According to DFT (PBEsol), CeLaRu4 (F-43m) (at 12 GPa) has an a-axis length of 7.375 Å, a theoretical density of 11.32 g cm⁻³, a mean NN distance of 2.755 Å, a shortest Ru nearest-neighbour distance of 2.603 Å, a first-shell Ru bond distance (max.) of 2.611 Å and a relative change in volume ΔV/V_0 of -5.853 %. According to PBE+D3(BJ), MoSSe (P3m1) (+3% biaxial strain parallel to (0001)) has a strain component in the direction normal to (0001) of -1.072 %.